crystal & system & theory & remark & result \\
\hline
Al2O3 (amorphous, bare surface) & bis(cyclopentadienyl)ruthenium adsorbed, supercell area of 1.11 nm² & transition-state theory on r²SCAN+rVV10 & includes a rearrangement of the surface; one patch of a glass that a learned potential made & Arrhenius activation energy Ea,des for desorption of the intact molecule, T = 250 °C 1.08 eV; log10 A (s⁻¹), molecular desorption, 250 °C 17.2; log10 k_des (k_des in s⁻¹) for desorption of the intact molecule at 150 °C 4.3; log10 k_des (k_des in s⁻¹) for desorption of the intact molecule at 250 °C 6.8; log10 k_des (k_des in s⁻¹) for desorption of the intact molecule at 350 °C 8.5; log10 k_des (k_des in s⁻¹) for desorption of the intact molecule at 450 °C 9.6 \\
bare Mo(110) surface & MoO2Cl2 adsorbed on a full inhibitor layer of hexanethiol (bound by HexSH → C6H13S* + ½ H2; 5.9 per nm²), supercell area of 1.54 nm² & transition-state theory on r²SCAN+rVV10 & not checked against measurements; it binds more strongly between the inhibitors; with estimated vibrations & Arrhenius activation energy Ea,des for desorption of the intact molecule, T = 400 °C 0.54 eV; log10 A (s⁻¹), molecular desorption, 400 °C 16.4; log10 k_des (k_des in s⁻¹) for desorption of the intact molecule at 250 °C 11.2; log10 k_des (k_des in s⁻¹) for desorption of the intact molecule at 400 °C 12.4; log10 k_des (k_des in s⁻¹) for desorption of the intact molecule at 550 °C 13.1 \\
bare Ru(0001) surface & tricarbonyl(trimethylenemethane)ruthenium adsorbed on a full inhibitor layer of imidazole (bound by imidazole → C3H3N2* + ½ H2; 4.4 per nm²), supercell area of 1.57 nm² & transition-state theory on r²SCAN+rVV10 & not checked against measurements; with estimated vibrations & Arrhenius activation energy Ea,des for desorption of the intact molecule, T = 250 °C 0.52 eV; log10 A (s⁻¹), molecular desorption, 250 °C 17.6; log10 k_des (k_des in s⁻¹) for desorption of the intact molecule at 150 °C 11.3; log10 k_des (k_des in s⁻¹) for desorption of the intact molecule at 250 °C 12.5 \\
bare Cu(111) surface & (cyclopentadienyl)trimethoxohafnium adsorbed on a full inhibitor layer of butanethiol (bound by BuSH → C4H9S* + ½ H2; 6.1 per nm²), less one molecule per cell,, supercell area of 1.48 nm² & transition-state theory on optB88-vdW//r²SCAN+rVV10 & not checked against measurements; with estimated vibrations & Arrhenius activation energy Ea,des for desorption of the intact molecule, T = 250 °C 0.94 eV; log10 k_des (k_des in s⁻¹) for desorption of the intact molecule at 150 °C 7.1; log10 k_des (k_des in s⁻¹) for desorption of the intact molecule at 250 °C 9.3; log10 k_des (k_des in s⁻¹) for desorption of the intact molecule at 350 °C 10.7 \\
clean distorted cubic-phase TaN(100) & MoOCl4 adsorbed, supercell area of 1.54 nm² & transition-state theory on r²SCAN+rVV10 & not checked against measurements; a bond of the adsorbed molecule is much longer than in the gas; a structure isn't fully relaxed; the ideal slab's distortion is peculiar to this cell & Arrhenius activation energy Ea,des for desorption of the intact molecule, T = 250 °C 7.61 eV; log10 A (s⁻¹), molecular desorption, 250 °C 19.4; log10 k_des (k_des in s⁻¹) for desorption of the intact molecule at 150 °C -71.3; log10 k_des (k_des in s⁻¹) for desorption of the intact molecule at 250 °C -53.9; log10 k_des (k_des in s⁻¹) for desorption of the intact molecule at 350 °C -42.2; log10 k_des (k_des in s⁻¹) for desorption of the intact molecule at 450 °C -33.7 \\
bare TiN(100) & Mo(CO)6 adsorbed on a full inhibitor layer of iodoethane (bound by EtI → C2H5* + I*; 1.7 per nm²), less one molecule per cell,, 1.78 nm² cell & transition-state theory on optB88-vdW//r²SCAN+rVV10 & not checked against measurements; its electronic state is in doubt; with estimated vibrations & Arrhenius activation energy Ea,des for desorption of the intact molecule, T = 250 °C 1.26 eV; log10 k_des (k_des in s⁻¹) for desorption of the intact molecule at 150 °C 3.8; log10 k_des (k_des in s⁻¹) for desorption of the intact molecule at 250 °C 6.7; log10 k_des (k_des in s⁻¹) for desorption of the intact molecule at 350 °C 8.7 \\
HfO2 (amorphous, bare surface) & Mo(CO)6 adsorbed, supercell area of 1.19 nm² & transition-state theory on rev-vdW-DF2//r²SCAN+rVV10 & this method missed its lab check on desorption; one patch of a glass that a learned potential made & Arrhenius activation energy Ea,des for desorption of the intact molecule, T = 250 °C 0.73 eV; log10 k_des (k_des in s⁻¹) for desorption of the intact molecule at 150 °C 8.8; log10 k_des (k_des in s⁻¹) for desorption of the intact molecule at 250 °C 10.5; log10 k_des (k_des in s⁻¹) for desorption of the intact molecule at 350 °C 11.7; log10 k_des (k_des in s⁻¹) for desorption of the intact molecule at 450 °C 12.5 \\
dried a-SiO2 with strained, exposed Si sites and 1.4 free OH/nm² & bis(ethylcyclopentadienyl)ruthenium adsorbed on a full inhibitor layer of aniline (bound by aniline → C6H6N* + H*; 1.4 per nm²), supercell area of 1.45 nm² & transition-state theory on ωB97M-V//r²SCAN+rVV10 & not checked against measurements; one patch of a glass that a learned potential made; the slab has a lower form; with estimated vibrations & Arrhenius activation energy Ea,des for desorption of the intact molecule, T = 250 °C 0.97 eV; log10 k_des (k_des in s⁻¹) for desorption of the intact molecule at 150 °C 6.6; log10 k_des (k_des in s⁻¹) for desorption of the intact molecule at 250 °C 8.9; log10 k_des (k_des in s⁻¹) for desorption of the intact molecule at 350 °C 10.4 \\
disordered RuO2 layer on Ru(0001), with 3.8 OH per nm² (a model of ruthenium's native oxide) & bis(cyclopentadienyl)ruthenium adsorbed, 1.57 nm² cell & transition-state theory on rev-vdW-DF2//r²SCAN+rVV10 & not checked against measurements; its electronic state is in doubt; one patch of a glass that a learned potential made & Arrhenius activation energy Ea,des for desorption of the intact molecule, T = 250 °C 0.78 eV; log10 k_des (k_des in s⁻¹) for desorption of the intact molecule at 150 °C 7.3; log10 k_des (k_des in s⁻¹) for desorption of the intact molecule at 250 °C 9.2; log10 k_des (k_des in s⁻¹) for desorption of the intact molecule at 350 °C 10.3; log10 k_des (k_des in s⁻¹) for desorption of the intact molecule at 450 °C 11.2 \\
bare W(110) surface & Mo(CO)6 adsorbed on a full inhibitor layer of trimethoxy(phenyl)silane (bound by SiPh(OMe)3 → SiC9H13O3* + ½ H2; 1.3 per nm²), less one molecule per cell,, supercell area of 1.48 nm² & transition-state theory on optB88-vdW//r²SCAN+rVV10 & not checked against measurements; the adsorbed molecule has taken so much charge that it has all but reacted; with estimated vibrations & Arrhenius activation energy Ea,des for desorption of the intact molecule, T = 250 °C 4.34 eV; log10 k_des (k_des in s⁻¹) for desorption of the intact molecule at 150 °C -32.2; log10 k_des (k_des in s⁻¹) for desorption of the intact molecule at 250 °C -22.3; log10 k_des (k_des in s⁻¹) for desorption of the intact molecule at 350 °C -15.6 \\
amorphous Si3N4 with 4.3 NH2 and 4.3 NH per nm² & tricarbonyl(trimethylenemethane)ruthenium adsorbed on a full inhibitor layer of phenol (bound by phenol → C6H5O* + H*; 1.7 per nm²), less one molecule per cell,, 1.16 nm² cell & transition-state theory on r²SCAN+rVV10 & not checked against measurements; one patch of a glass that a learned potential made; the slab has a lower form; with estimated vibrations & Arrhenius activation energy Ea,des for desorption of the intact molecule, T = 250 °C 0.63 eV; log10 A (s⁻¹), molecular desorption, 250 °C 17.6; log10 k_des (k_des in s⁻¹) for desorption of the intact molecule at 150 °C 10.1; log10 k_des (k_des in s⁻¹) for desorption of the intact molecule at 250 °C 11.5; log10 k_des (k_des in s⁻¹) for desorption of the intact molecule at 350 °C 12.5 \\
amorphous MoO3 with 4.1 OH/nm² (model of the native oxide on Mo) & tricarbonyl(trimethylenemethane)ruthenium adsorbed on a full inhibitor layer of butanethiol (bound by BuSH + OH* → C4H9S* + H2O; 4.1 per nm²), less one molecule per cell,, supercell area of 1.46 nm² & transition-state theory on HSE06-D3(BJ)//r²SCAN+rVV10 & not checked against measurements; one patch of a glass that a learned potential made; with estimated vibrations & Arrhenius activation energy Ea,des for desorption of the intact molecule, T = 250 °C 0.60 eV; log10 k_des (k_des in s⁻¹) for desorption of the intact molecule at 150 °C 10.4; log10 k_des (k_des in s⁻¹) for desorption of the intact molecule at 250 °C 11.8; log10 k_des (k_des in s⁻¹) for desorption of the intact molecule at 350 °C 12.7 \\
bare C54 TiSi2(001) surface & H2O adsorbed on a full inhibitor layer of trimethoxy(propyl)silane (bound by Si(nPr)(OMe)3 → SiC5H13O2* + CH3O*; 1.3 per nm²), supercell area of 1.57 nm² & transition-state theory on rev-vdW-DF2//r²SCAN+rVV10 & r2SCAN+rVV10 missed its lab check on layers' densities and losses; the slab has a lower form & Arrhenius activation energy Ea,des for desorption of the intact molecule, T = 250 °C 0.70 eV; log10 k_des (k_des in s⁻¹) for desorption of the intact molecule at 150 °C 7.4; log10 k_des (k_des in s⁻¹) for desorption of the intact molecule at 250 °C 9.0; log10 k_des (k_des in s⁻¹) for desorption of the intact molecule at 350 °C 10.1; log10 k_des (k_des in s⁻¹) for desorption of the intact molecule at 450 °C 10.8 \\
bare Ir(111) & HfCl4 adsorbed on a full inhibitor layer of aniline (bound by aniline → aniline*; 1.3 per nm²), 1.59 nm² cell & transition-state theory on r²SCAN+rVV10 & not checked against measurements; with estimated vibrations & Arrhenius activation energy Ea,des for desorption of the intact molecule, T = 250 °C 2.92 eV; log10 A (s⁻¹), molecular desorption, 250 °C 17.3; log10 k_des (k_des in s⁻¹) for desorption of the intact molecule at 150 °C -17.5; log10 k_des (k_des in s⁻¹) for desorption of the intact molecule at 250 °C -10.8; log10 k_des (k_des in s⁻¹) for desorption of the intact molecule at 350 °C -6.3 \\
bare Co(0001) surface & (2,4-dimethylpentadienyl)(ethylcyclopentadienyl)ruthenium adsorbed, supercell area of 0.84 nm² & transition-state theory on r²SCAN+rVV10 & a lower, reacted state exists & Arrhenius activation energy Ea,des for desorption of the intact molecule, T = 250 °C 1.19 eV; log10 A (s⁻¹), molecular desorption, 250 °C 17.6; log10 k_des (k_des in s⁻¹) for desorption of the intact molecule at 150 °C 3.3; log10 k_des (k_des in s⁻¹) for desorption of the intact molecule at 250 °C 6.1; log10 k_des (k_des in s⁻¹) for desorption of the intact molecule at 350 °C 7.9; log10 k_des (k_des in s⁻¹) for desorption of the intact molecule at 450 °C 9.2 \\